Q: What does vdW-DF-cx give for fcc palladium?
A: The K0 is 201 GPa.
Experimentally, Pd (Fm-3m) has a bulk modulus of 190.9 GPa (fcc).

Q: What does rigid-ion Morse (force field) give for Li2BaSiO4 (lithium barium orthosilicate) (I-42m) (on the lattice of Li2BaGeO4)?
A: The K0 is 59 GPa.

Q: What does HSE06 give for Ta2W2Cu (I4/mmm)?
A: The K0 is 239 GPa.

Task: estimate the EAM (force field) result for Ni2AgPt4 (Imm2).
Answer: K0 220 GPa

Q: What does MACE-MPA-0 (machine-learned potential) give for Sn3Se4 (Pbam) (remark: doubtful: it relaxed to a cell whose proportions differ from the given one's by over 8%)?
A: The K0 is 20 GPa.

Q: What does PBEsol give for Nb3Zr2W3 (Immm) (on the lattice of Nb3V2W3)?
A: The K0 is 284 GPa.

Q: What does PBEsol give for Y2TeS (R3m)?
A: The K0 is 83 GPa.

Q: What does GFN1-xTB (tight binding) give for TiV5C4 (P4/m)?
A: The K0 is 173 GPa.